Calculated properties

TiSi (No. 62), substitutional Au impurity at the Ti site (Au_{Ti}) by PBEsol on r2SCAN geometries (remark: not checked against measurements) -> solution energy of Au relative to bulk Au and bulk Ti 3.22 eV
MgAl2O4 in the amorphous state, one H2O molecule, guest in the most stable position of one cell, its centre 2.18 Å from the nearest atom of the empty glass, nearest guest–host pair H–O at 1.65 Å by rev-vdW-DF2 on r2SCAN+rVV10 geometries (remark: not checked against measurements; a learned potential made the glass; bonds of the glass change; for the intact gas, which may also react with the glass) -> incorporation energy relative to the isolated gas species (negative if bound) -0.60 eV